Compound; Case; Theory; Remark; Initial-state O 1s binding-energy shift (relative to its element's mean in the defect-free film) [eV]; Initial-state O 1s binding-energy shift (relative to the same atom without the defect) [eV]
low-density a-InGaZnO4 (ρ = 5.53 g/cm³); "O atom (bonded to 1 Ga and 2 Zn; 2.56 Å from the defect) at an O vacancy (charge +2; the missing O was bonded to 1 Ga and 2 Zn; nearest metals Zn at 2.2 Å, Ga at 2.3 Å, Zn at 2.5 Å, Zn at 3.1 Å and Ga at 3.7 Å)"; r2SCAN; "not checked against measurements; a learned potential made the glass; without the cell's charged background, about 0.2 eV higher per unit of positive charge; with the core hole its sign may differ"; -0.33; 0.27